First-principles data

| Crystal | Symmetry | Method | Remark | Energy of mixing from NaH3Si2O6 and LiH3Si2O6 in the Fdd2 structure [meV/atom] |
|---|---|---|---|---|
| ordered Na0.5Li0.5H3Si2O6 | Cc | HSE06 | doubtful: it includes the strain energy of another functional's geometry | -0.103 |